Calculated properties

DFT (r2SCAN) predicts that Pd at the Σ13 (431)[-111] symmetric tilt grain boundary in bcc Mo (solute on the Mo site 2.9 Å away from the interface plane, boundary area of 1.01 nm² per solute atom) (remark: this method missed its lab check) has a solute segregation energy, referenced to a substitutional site in bulk Mo (negative values favour segregation) of -0.21 eV.